{"compound": "a-SiO2 slab with 4.1 surface OH per nm²", "system": "reaction O-H* + IMe → O* and (IMe·H)* (IMe = 1,3-dimethylimidazol-2-ylidene), 1.45 nm² periodic slab, gas held at 10 Pa", "method": "transition-state theory on optB88-vdW//r2SCAN+rVV10", "remark": "r2SCAN+rVV10 missed its lab check on sticking probabilities; no saddle was found; one patch of a glass that a learned potential made; the reference surface relaxed to a lower form; the slab has a lower form", "log10 of the forward rate per site in s⁻¹, ignoring the reverse reaction (250 °C)": 4.4}
{"compound": "amorphous Si3N4 surface with 4.3 NH2 nm⁻² and 4.3 NH nm⁻²", "system": "reaction MeSO3H → CH3SO3* + H* (MeSO3H = methanesulfonic acid), 1.16 nm² periodic slab, gas held at 10 Pa", "method": "transition-state theory on rev-vdW-DF2//r2SCAN+rVV10", "remark": "this method missed its lab check on sticking probabilities; its edge-sharing tetrahedra may be unusually reactive; no saddle was found; one patch of a glass that a learned potential made; the slab has a lower form", "log10 of the forward rate per site in s⁻¹, ignoring the reverse reaction (250 °C)": 4.4}
{"compound": "amorphous MoO3 with 4.1 OH per nm² (a model of molybdenum's native oxide)", "system": "reaction MoCl5 → MoCl4* + Cl* at a full inhibitor layer of 3-hexyne (bound by hexyne + H* → C6H11*; 2.7 per nm²), 1.46 nm² cell, gas at 10 Pa", "method": "transition-state theory on optB88-vdW//r2SCAN+rVV10", "remark": "not checked against measurements; an unconfirmed saddle; may be too low, as electrons probably enter the slab's coarsely sampled conduction band; one patch of a glass that a learned potential made; with estimated vibrations", "log10 of the forward rate per site in s⁻¹, ignoring the reverse reaction (400 °C)": 4.1}
{"compound": "bare Mo(110)", "system": "reaction MoO2Cl2 → MoO2Cl* + Cl* at a full inhibitor layer of benzotriazole (bound by benzotriazole → C6H5N3*; 2.0 per nm²), 1.54 nm² cell, gas at 10 Pa", "method": "transition-state theory on r2SCAN+rVV10", "remark": "not checked against measurements; the inhibitors move aside, over an unknown barrier; with estimated vibrations", "log10 of the forward rate per site in s⁻¹, ignoring the reverse reaction (400 °C)": 4.2}